When Be replacing Hf in baddeleyite-type HfO₂ (charge 0, atom: Hf with 7 O at 2.03 to 2.27 Å and 1 Be at 2.78 Å, 2.8 Å from the defect) is calculated with r²SCAN (remark: metastable, as the same atoms form a lower defect), the ground-state q_Bader(Hf) is 2.64 e and the Δq_Bader(Hf) relative to the pristine bulk is -0.01 e.